Simulation summary

When the point defect Li_{i} in orthorhombic Sb2Se3 is calculated with DD-RSH-CAM, the distance from the Li atom to its nearest neighbour, Se (charge +1) is 2.46 Å.